Crystal  Functional  Remark  Result
AlGaAs2(112) [zincblende (110)] with a Bi12SiO20(110) overlayer  r²SCAN+rVV10  -  W_sep 0.682 J/m2; minimum interfacial distance 1.78 angstrom; interface dipole Δ -1.39 eV
C2/m NbAs2(10-1) on C2/m TaAs2(10-1), fit 2  r²SCAN+rVV10  -  W_sep 2.69 J/m2; minimum interfacial distance 2.67 angstrom; ΔΦ (NbAs2 relative to TaAs2) 0.0480 eV
tetragonal YSi2(001) on a Sc2S3(111) substrate  r²SCAN+rVV10 with HSE06 band edges  this method failed a lab check: a barrier's change between two metals on one substrate  electron injection barrier 0.254 eV; hole injection barrier 1.68 eV
TiPtSn(100) with a NaF(100) overlayer  r²SCAN+rVV10  -  W_sep 0.363 J/m2; minimum interfacial distance 2.39 angstrom; interface dipole Δ -1.04 eV